Calculated properties

At the vdW-DF3-opt2 level, Cs2Ag3Cl (#150) (NM calculation) shows a volumetric mass density of 4.90 g/cm3 and an electronic density of states at the Fermi level N(E_F) of 0.274 per eV per atom.

According to HSE06 hybrid DFT, NaScTi2O6 (#26) has a calculated smallest direct band-gap energy E_g,dir of 4.60 eV and a volumetric mass density of 4.16 g/cm3.

According to r2SCAN+rVV10, cubic antiperovskite Sr3PN has a cell volume per atom of 25.4 Å³ per atom.

According to r2SCAN meta-GGA, CaPb2Sn (#123) has a magnetization M of 0.00 Bohr magnetons per atom.

At the r2SCAN, of the electrons alone, at long wavelengths level, GeSiAs2Se2 (#52) shows a birefringence Δn of 0.465 and a real part of the refractive index of 2.859.

At the r2SCAN+rVV10 level, Zn2Te3O8 (#15) shows a maximum n⁷p²/(ρv) for Brillouin scattering of 400.6 10⁻⁹ m² s/kg, a pressure derivative of the average refractive index (dn/dP) of 13.76 10⁻³ per GPa, a maximum stress-optic coefficient of 12.62 per TPa and a largest longitudinal-mode acousto-optic figure of merit of 14.9 10⁻¹⁵ s³/kg.

At the a symmetry test for polarity (on r2SCAN's structure) level, PbLu2F8 (#12) shows an intrinsic ferroelectric switching field E_sw of 0.0 MV/cm.

According to r2SCAN+rVV10, CsSn2Cl5 (#140) has a calculated Kane energy E_P of the lowest direct interband transition of 3.02 eV.

At the r2SCAN meta-GGA level, K2PdBr2F2 (#8) shows a volumetric mass density of 3.64 g/cm3, a ΔE vs. competing phases of 19 meV per atom and an atomisation energy per atom of 3.31 eV per atom.

According to r2SCAN meta-GGA, NaSi2BO6 (#88) has a static ε_r of 8.3.

At the r2SCAN, from the optical spectrum level, MgAuAl (#216) shows a plasma frequency ω_p of the free electrons of 7.79 eV.

According to r2SCAN+rVV10, Au2HgP2 (#63) has a cell volume per atom of 20.6 Å³ per atom.

At the Boltzmann equation in PET-MAD, on a structure that the potential relaxed and DFT didn't level, RuSbTe (#14) (temperature: 300) shows a κ_C/(κ_P + κ_C) at 300 K (phonon BTE, ML potential) of 1 %, a fraction of the scattering of heat-carrying phonons arising from four-phonon (4ph) processes at 300 K in a Boltzmann transport calculation with a machine learning interatomic potential (MLIP) of 4 % and a cutoff MFP giving half of the total lattice thermal conductivity at 300 K by the BTE with a machine-learned force field of 80.5 nm.

At the HSE06 hybrid DFT level, CsHgIBr2 (Pmm2) shows a calculated energy gap of 2.25 eV.

At the r2SCAN meta-GGA level, Li2AlSi3 (#115) shows a solar absorptance of a flat surface of 53 %, a negative of the ratio of the real to the imaginary part of the permittivity at 250 nm of 0.95, an optical reflectivity at a wavelength of 250 nm of 66 % and a daylight transmittance at a film thickness of 10 nm of 31 %.

At the r2SCAN+D4 level, AlO(OH)·H2O (#4) shows a calculated smallest direct band-gap energy E_g,dir of 5.59 eV.

According to HSE06 hybrid DFT, InNbO3 (#148) has a calculated smallest direct band-gap energy E_g,dir of 1.87 eV.

According to r2SCAN meta-GGA, Zr3Sn (#221) has a formation energy from the elements of -0.39 eV per atom.

According to r2SCAN meta-GGA, Ac2MgSi3O10 (#2) has a volumetric mass density of 6.16 g/cm3, a ΔE vs. competing phases of 113 meV per atom and an atomisation energy per atom of 6.46 eV per atom.

At the r2SCAN meta-GGA level, Ge3P2 (Imma) shows a formation energy from the elements of 0.01 eV per atom.

According to a learned potential, on a structure that the potential relaxed and DFT didn't, Sc5ZrTcRu (#5) has a MLIP-relaxed volume (no DFT relaxation) of 20.68 Å³ per atom, a ΔE_f with both energy and relaxation from an ML potential instead of DFT of -0.208 eV per atom and a MLIP energy above competing phases (MLIP-relaxed structure, no DFT relaxation) of 64 meV per atom.

At the r2SCAN meta-GGA level, Ti2Mo (#164) shows a calculated energy gap of 0.00 eV.

At the r2SCAN+rVV10 level, BaCaNCl (#160) shows a cell volume per atom of 22.6 Å³ per atom.

According to r2SCAN meta-GGA, Sc3Ir3GeP2 (#189) has a volumetric mass density of 10.06 g/cm3, a ΔE vs. competing phases of -49 meV per atom, an atomisation energy per atom of 6.16 eV per atom and an electronic density of states at the Fermi level N(E_F) of 0.34 per eV per atom.